First-principles data

Formula & Symmetry & Method & Absorption of a small sphere in water (400 to 700 nm) [μm²/μm³] & Absorption of a small sphere in water (700 to 1350 nm) [μm²/μm³] \\
\hline
orthorhombic MoYSi & Pnma & DFT (r2SCAN) & 13 & 4.5 \\
Cs2CuAmCl6 & Fm-3m & r²SCAN+rVV10 & 0.18 & 0.92 \\
rhombohedral Ga₃Dy & R3̄m & DFT (r2SCAN) & 10 & 3.0 \\
orthorhombic GaIr₂Y₂ & Immm & DFT (r2SCAN) & 15 & 5.9 \\
In3Ga8Al3 & Immm & DFT (r2SCAN) & 3.6 & 1.1 \\
tetragonal RhCaSb₂ & P4/nmm & DFT (r2SCAN) & 24 & 4.7 \\
monoclinic La₅AsS₅ & C2/m & r²SCAN+rVV10 & 6.8 & 21 \\
rhombohedral AlMg₁₆La₂ & R3m & DFT (r2SCAN) & 12 & 2.6 \\
cubic RuMn₂Cr & Fm3̄m & DFT (r2SCAN) & 9.8 & 3.6 \\
rhombohedral CuRhNi₂Sc₄ & R3̄m & DFT (r2SCAN) & 23 & 7.1 \\
LaMg2GeN & Cmcm & DFT (r2SCAN) & 11 & 2.0 \\
hexagonal Hf₃SiC₂ & P6₃/mmc & DFT (r2SCAN) & 15 & 5.6 \\